| Crystal | Space group | Case | Theory | Result |
|---|---|---|---|---|
| rhombohedral Co2Pt2Rh3 | R3m | constrained to the Co2Pt2Cu3 lattice | DFT-PBEsol | density of states within about 0.2 eV of the Fermi level 1.340 states/eV per atom; spin polarisation near the Fermi level -4.71 %; largest spin moment on one atom 1.654 μB |
| tetragonal FeTi2Ga2 | P4/mbm | +3% (001) biaxial strain | DFT-PBEsol | density of states within about 0.2 eV of the Fermi level 0.669 states/eV per atom; spin polarisation near the Fermi level 4.05 %; largest spin moment on one atom 1.833 μB; mean in-plane stress, positive in tension 5.502 GPa |
| tetragonal SrCaCo4As4 | I422 | - | DFT-PBEsol | density of states within about 0.2 eV of the Fermi level 0.447 states/eV per atom |
| monoclinic Lu4PAsSb2 | P2/m | - | r2SCAN-L | density of states within about 0.2 eV of the Fermi level 0.124 states/eV per atom |
| tetragonal V2Mn | I4/mmm | - | DFT-r2SCAN | density of states within about 0.2 eV of the Fermi level 0.464 states/eV per atom; mean Fermi velocity 5.122 10⁵ m/s |
| hexagonal CdMoN2 | P6_3mc | - | BLYP | density of states within about 0.2 eV of the Fermi level 0.180 states/eV per atom |
| tetragonal Al3N2As | I-4m2 | -0.75% (001) biaxial strain | r2SCAN+D4 | density of states within about 0.2 eV of the Fermi level 0.060 states/eV per atom |
| Mg4Pt3Cd | P4/mmm | - | DFT (LDA) | density of states within about 0.2 eV of the Fermi level 0.314 states/eV per atom |
| rhombohedral PdHg2Zn2 | R-3m | - | DFT-PBEsol | density of states within about 0.2 eV of the Fermi level 0.267 states/eV per atom |
| tetragonal Co3GeTe4 | I-42m | - | DFT-PBEsol | density of states within about 0.2 eV of the Fermi level 0.973 states/eV per atom; spin polarisation near the Fermi level -6.00 %; largest spin moment on one atom 0.960 μB |
| MnIrBi3 | Cmmm | - | DFT (LDA) | density of states within about 0.2 eV of the Fermi level 0.462 states/eV per atom; spin polarisation near the Fermi level 12.67 %; largest spin moment on one atom 4.119 μB |
| tetragonal TiAu2 | I4/mmm | +1.5% (110) biaxial strain | SOGGA | density of states within about 0.2 eV of the Fermi level 0.616 states/eV per atom; mean Fermi velocity 2.143 10⁵ m/s; spin polarisation near the Fermi level 30.56 %; largest spin moment on one atom 0.246 μB; energy relative to the unstrained cell 8.354 meV/atom; mean in-plane stress, positive in tension 5.463 GPa |
| trigonal Ni3CuAl2 | P3m1 | biaxially strained by +2.4% in the (11-20) plane, cell otherwise fixed | DFT (LDA) | density of states within about 0.2 eV of the Fermi level 0.722 states/eV per atom; energy relative to the unstrained cell 16.50 meV/atom; mean in-plane stress, positive in tension 9.008 GPa |
| orthorhombic Rb2PdPtO4 | Amm2 | biaxially strained by +2.4% in the (100) plane, cell otherwise fixed | DFT (LDA) | density of states within about 0.2 eV of the Fermi level 0.735 states/eV per atom; energy relative to the unstrained cell 5.517 meV/atom; mean in-plane stress, positive in tension 1.774 GPa |
| tetragonal Rh8CuNi | P4/mmm | - | MS-PBEl | density of states within about 0.2 eV of the Fermi level 1.277 states/eV per atom |
| 6R-tantalum disulfide | R3m | biaxially strained by -4.5% in the (0001) plane, cell otherwise fixed | r2SCAN+D3(BJ) | density of states within about 0.2 eV of the Fermi level 0.505 states/eV per atom; energy relative to the unstrained cell 69.68 meV/atom; mean in-plane stress, positive in tension -13.86 GPa |